DFT results

1. Kr (Fm-3m), +2% biaxial strain in the (111) plane: MACE-MPA-0+D3(BJ) (machine-learned potential) volume 49.6 Å³ per atom
2. Co7Al (Fm-3m, No. 225), (001) in-plane biaxial strain of +1.5%: AM05 volume 10.6 Å³ per atom
3. FeSn8 (P-62m, No. 189): PET-OMat-S (machine-learned potential) volume 25.4 Å³ per atom
4. Pd5Ni4 (Immm, No. 71): SevenNet-0 (machine-learned potential) volume 13.5 Å³ per atom